First-principles data

r²SCAN predicts that BaRhAl2 [No. 63] has a shortest Rh–Al bond length of 2.54 Å and a shortest Ba–Rh bond length of 3.13 Å.
r²SCAN gives LaY2AlC [No. 123] a lightness (L*) of 76, a colour parameter a* of -1, a color parameter b* of -4 and a C* of 4.
r²SCAN gives La3TaO7 [No. 2] a hole effective mass at 4° from the c axis of 4.7 m0, a hole effective mass at 3° from the normal to the ac plane of 6.6 m0 and a hole effective mass mh* at 3° from [100] of 14 m0.
r²SCAN gives Ba2Ni2As2N [No. 12] (remark: metallic, and in good metals electrons carry most of the heat) a B/G ratio of 1.97, a longitudinal wave speed cL of 4.06 km/s, a shear wave velocity of 2.24 km/s, an average sound speed v_avg of 2.49 km/s, a Debye temperature of 269 K and a minimum phonon thermal conductivity of 0.62 W/mK.